crystal; symmetry; system; functional; remark; result; measured
Ga4 S2 Se1 Te1; #156; -; LDA; -; "modulus of rigidity (Hill average) 21.37 GPa; isotropic Young's modulus in the Voigt–Reuss–Hill (VRH) scheme 53.45 GPa; C11 100.0 GPa; C12 27.71 GPa; C13 15.60 GPa"; -
ordered Mg0.2Zn0.8O; #160; -; SevenNet-0 (machine-learned potential); -; "modulus of rigidity (Hill average) 38.55 GPa; isotropic Young's modulus in the Voigt–Reuss–Hill (VRH) scheme 105.0 GPa; C11 197.0 GPa; C12 99.05 GPa; C13 82.99 GPa; C33 210.3 GPa"; -
Te8 W1 Zr1; #89; -; PET-OMat-S (machine-learned potential); -; "modulus of rigidity (Hill average) 16.75 GPa; isotropic Young's modulus in the Voigt–Reuss–Hill (VRH) scheme 41.03 GPa; C11 60.38 GPa; C12 13.15 GPa; C13 3.47 GPa; C33 62.69 GPa"; -
TaSiC2; R3m; -; PET-OMAD-S (machine-learned potential); -; "modulus of rigidity (Hill average) 88.61 GPa; isotropic Young's modulus in the Voigt–Reuss–Hill (VRH) scheme 232.4 GPa; C11 361.1 GPa; C12 112.4 GPa; C13 128.6 GPa; C33 387.3 GPa"; -
Al1 Bi1 Pd4 Y4; #83; -; MACE-MPA-0 (machine-learned potential); -; "modulus of rigidity (Hill average) 23.84 GPa; isotropic Young's modulus in the Voigt–Reuss–Hill (VRH) scheme 64.79 GPa; C11 104.9 GPa; C12 53.57 GPa; C13 69.83 GPa; C33 91.65 GPa"; -
C1 Si1; #225; at the lattice parameters of GeC; PET-OMAD-S (machine-learned potential); -; "modulus of rigidity (Hill average) 107.5 GPa; isotropic Young's modulus in the Voigt–Reuss–Hill (VRH) scheme 226.0 GPa; C11 130.0 GPa; C12 60.95 GPa; C44 218.9 GPa; Hill-averaged Poisson ratio 0.051"; "unstrained C1 Si1 (4-layer polytype, P63mc): Young's modulus = 435 GPa (ceramic, mixed 4H/6H, powder with 0.6 wt% O, 3.21 g/cm3); unstrained C1 Si1 (phase not stated): shear modulus = 181 GPa (sublimed, 3.157 g/cm3), Poisson's ratio = 0.14 (ceramic grade C1 Si1-2)"
K2 O6 Sb1 Ta1; #225; -; PBEsol; -; "modulus of rigidity (Hill average) 124.1 GPa; isotropic Young's modulus in the Voigt–Reuss–Hill (VRH) scheme 304.3 GPa; C11 410.9 GPa; C12 72.56 GPa; C44 100.7 GPa; Hill-averaged Poisson ratio 0.226"; -
B4 Co1 Fe1 Ni2; #8; -; MACE-MPA-0 (machine-learned potential); -; "modulus of rigidity (Hill average) 119.4 GPa; isotropic Young's modulus in the Voigt–Reuss–Hill (VRH) scheme 307.5 GPa; max. Γ phonon freq. (computed cell) 688.9 cm⁻¹; energy difference ΔE with respect to the Pmm2 arrangement having 60% dissimilar-atom pairs -4.516 meV atom⁻¹; Hill-averaged Poisson ratio 0.287; longitudinal wave speed c_L in a polycrystal 7.430 km/s"; -
Pd1 Te2; #205; -; PBEsol; -; "modulus of rigidity (Hill average) 29.34 GPa; isotropic Young's modulus in the Voigt–Reuss–Hill (VRH) scheme 79.47 GPa; C11 131.2 GPa; C12 70.57 GPa; C44 28.70 GPa; Hill-averaged Poisson ratio 0.354"; -
Cd1 Ge1 Hf1 Mg1 O6; #146; -; SevenNet-0 (machine-learned potential); -; "modulus of rigidity (Hill average) 79.11 GPa; isotropic Young's modulus in the Voigt–Reuss–Hill (VRH) scheme 205.4 GPa; C11 294.8 GPa; C12 126.8 GPa; C13 111.1 GPa; C33 246.7 GPa"; -
ordered In0.5Ga0.5Sb; #166; -; PET-OMAD-S (machine-learned potential); -; "modulus of rigidity (Hill average) 16.35 GPa; isotropic Young's modulus in the Voigt–Reuss–Hill (VRH) scheme 44.60 GPa; C11 77.34 GPa; C12 35.87 GPa; C13 48.81 GPa; C33 70.71 GPa"; -
Cr1 Sn2; #181; -; MACE-MPA-0 (machine-learned potential); not the ground state; "modulus of rigidity (Hill average) 11.02 GPa; isotropic Young's modulus in the Voigt–Reuss–Hill (VRH) scheme 30.39 GPa; C11 58.19 GPa; C12 38.44 GPa; C13 30.18 GPa; C33 64.19 GPa"; -
Al2 Ga2 Ge1 O8; #8; -; SevenNet-l3i5 (machine-learned potential); -; "modulus of rigidity (Hill average) 80.76 GPa; isotropic Young's modulus in the Voigt–Reuss–Hill (VRH) scheme 207.2 GPa; Hill-averaged Poisson ratio 0.283; longitudinal wave speed c_L in a polycrystal 7.557 km/s; transverse elastic wave velocity in the polycrystal 4.158 km/s; θ_D from elastic constants 624.7 K"; -
AlInN2; P4/nmm; -; PBE; -; "modulus of rigidity (Hill average) 96.16 GPa; isotropic Young's modulus in the Voigt–Reuss–Hill (VRH) scheme 244.4 GPa; C11 384.7 GPa; C12 50.80 GPa; C13 120.3 GPa"; -
ordered Sn0.5Si0.5O2; #82; -; MACE-MPA-0+D3(BJ) (machine-learned potential); -; "modulus of rigidity (Hill average) 15.39 GPa; isotropic Young's modulus in the Voigt–Reuss–Hill (VRH) scheme 38.23 GPa; C11 57.20 GPa; C12 -5.79 GPa; C13 20.43 GPa; C33 38.97 GPa"; -
Mg3 S1 Se2; #119; -; r²SCAN; -; "modulus of rigidity (Hill average) 18.93 GPa; isotropic Young's modulus in the Voigt–Reuss–Hill (VRH) scheme 50.82 GPa; C11 85.77 GPa; C12 29.22 GPa; C13 46.67 GPa"; -